Calculated properties

C16H13BrO2S [P-1] was studied in r²SCAN+rVV10, where its sulfur electric field gradient (V_zz) equals -19.4 ×10²¹ V/m², its S quadrupolar asymmetry parameter η_Q equals 0.21, its S NQCC (absolute value) equals 32.6 MHz, its highest-frequency S NQR line equals 16.4 MHz, its bromine electric field gradient (V_zz) equals 74.0 ×10²¹ V/m² and its Br quadrupolar asymmetry parameter η_Q equals 0.09.
CoGa2IrO8 [Cmmm] was studied in r²SCAN+U, where its cobalt electric field gradient (V_zz) equals 10.5 ×10²¹ V/m², its Co quadrupolar asymmetry parameter η_Q equals 0.99, its Co NQCC (absolute value) equals 107 MHz, its highest-frequency Co NQR line equals 20.5 MHz, its gallium electric field gradient (V_zz) equals 3.69 ×10²¹ V/m² and its Ga quadrupolar asymmetry parameter η_Q equals 0.59.